{"formula": "corundum (aluminium oxide)", "case": "N_O-Zr_Al complex, charge -1, spin 1/2, about C1 symmetry, nucleus: Al with 6 O at 1.81 to 1.99 Å, 3.58 Å from the atom with the most spin", "xc": "PBEsol on HSE06 geometries", "e²qQ/h of ²⁷Al [MHz]": -4.25, "atomic spin population (Voronoi partitioning) [electrons]": 0.004}